Simulation summary

crystal	space group	system	functional	remark	result	observed
La4AgO7	C2/m	(001) surface	DFT-r2SCAN	-	E_surf 0.92 J/m2	-
Hf5 Mn1 Sb2	No. 140	-	DFT-r2SCAN	-	volume per atom 20.7 A^3/atom	-
Bi2 Cu1 Zr6	No. 189	-	DFT-r2SCAN	-	ΔEf -0.37 eV per atom	-
Be2 Pt3	No. 164	-	DFT-r2SCAN	-	calculated E_gap 0.00 eV	-
Cu2 Hf3 Se8 Tl2	No. 12	-	DD-r2SCANH with spin-orbit coupling	-	difference between the lowest direct and fundamental band gaps (E_dir − Eg) in DD-r2SCANH 0.10 eV	-
(110)-oriented Pd2 Ru1 Ta1 surface	No. 139	-	DFT-r2SCAN	-	electron work function 4.30 eV	-
Cd3 Hg8 Te12 W1	No. 1	-	r2SCAN+rVV10	-	bulk modulus K 39 GPa	-
La1 Si1 Te3	No. 14	-	DFT-HSE06	-	calculated E_gap 2.03 eV	-
MgIn2SnAs4	I-42m	interstitial N	the study of a defect (r2SCAN+rVV10, against HSE06's band edges, with one trapped carrier's self-interaction removed)	-	ΔHf of the defect at EF = E_VBM + Eg/2 in its most favorable growth limit 3.24 eV; midgap interstitial formation energy E_form relative to the elemental phase 2.21 eV	-
Bi1 Dy1 Rh1	No. 189	-	DFT-r2SCAN	4f moments left out	total magnetic moment per atom 0.00 μB per atom	-
C1 N3 Zr4	No. 65	-	DFT-r2SCAN	-	weighted surface energy γ̄ (Wulff shape) 1.63 J/m2; Wulff shape flatness 1.01; equilibrium crystal shape (ECS) elongation 1; sphericity of the Wulff shape 0.81; 5 nm particle formation energy -1.556 eV per atom	-
O12 Y4 Zr3	No. 2	-	derived from HSE06, and from the study of self-trapping (r2SCAN, with the carrier's self-interaction removed), with any spin-orbit correction	-	calculated band gap (including any spin-orbit correction) minus the self-trapped hole level depth 3.77 eV	-
Hf2NbTl	Cmcm	-	DFT-r2SCAN	-	volume per atom 20.8 A^3/atom	-
Re1 Si16 Ti15	No. 8	-	DFT-r2SCAN	-	volume per atom 14.6 A^3/atom	-
(510)-oriented Al3 Cu7 surface	No. 12	-	the study of adsorption in BEEF-vdW (on RPBE's structures)	-	standard deviation of the sulfur adsorption energy over the BEEF-vdW ensemble 0.18 eV	-
B2 Hf1 Ta1	No. 59	nonmagnetic calculation	DFT-r2SCAN	-	ΔEf -0.81 eV per atom	-
Ba3Sr2Ca4Mg3Si6O24	P3	-	DFT-r2SCAN	-	bulk modulus K 112 GPa	-
double perovskite Ba2MgWO6	Fm-3m	-	r2SCAN+U, scaled to measurement	-	r²SCAN+U emission energy Eem of Mn²⁺ 1.66 eV	-
(001)-oriented As2 Cs1 Rh2 surface	No. 139	-	DFT-r2SCAN	-	E_surf 0.32 J/m2	-
Ag1 Cu1 Ga1 In1 Te4	No. 82	-	r2SCAN+rVV10	-	calculated E_gap 0.55 eV	-
O5 Sc2 Sr2	No. 55	-	DFT-r2SCAN	-	CB to CB+1 separation ΔE at the CBM k-point 0.63 eV; minimum splitting between the top two valence bands near the VBM 0.00 eV; lowest hole effective mass in any crystal direction 1.56 mₑ; largest principal effective mass of holes 13.24 mₑ; absolute VBM offset between spin channels 0.00 eV; separation ΔE between the top valence band and the next lower band at the hole band edge 0.04 eV	-
Cd2TeCl3	P21/c	-	DFT-HSE06	-	calculated Eg (direct) 3.25 eV	-
(0001)-oriented Co3 Fe2 Ge1 surface	No. 164	-	DFT-r2SCAN	-	E_surf 2.17 J/m2	-
Ni1 Si64	No. 166	-	DFT-r2SCAN	-	density 2.38 g/cc; formation energy ΔEcp relative to the most competing phases 28 meV/atom; cohesive energy of the solid 4.66 eV per atom	-
Ni36 O40 V1 Zn3	No. 2	-	DFT-HSE06	the magnetic order is undecided	total magnetic moment per atom 0.06 μB per atom	-
Ca4PtO6	R-3c	-	DFT-r2SCAN	-	shear modulus G 56 GPa; modulus of elasticity 145 GPa	-
(041)-oriented Ca1 Pt1 Zn2 surface	No. 63	-	DFT-r2SCAN	-	E_surf 0.94 J/m2	-
ordered Sr0.5Ca0.5CO3	No. 26	-	DFT-r2SCAN	-	single-particle level of the hole polaron measured from the VBM 2.29 eV; STH binding energy 0.973 eV	-
U2PdC2	I4/mmm	-	r2SCAN+rVV10	-	volume per atom 15.7 A^3/atom	-
δ-Y2S3	-	-	DFT-r2SCAN	-	ΔEf -2.40 eV per atom	formation enthalpy -1180 kJ/mol (298 K)
Cl3 Cs1 Os1 Re2 Se4	No. 9	point defect As_{Se}	the study of a defect (r2SCAN+rVV10, against HSE06's band edges)	-	ΔHf of the defect at EF = E_VBM + Eg/2 in its most favorable growth limit 1.53 eV	-
N1 Ni28 Si42	No. 1	nonmagnetic calculation	DFT-r2SCAN	-	ΔEf -0.36 eV per atom	-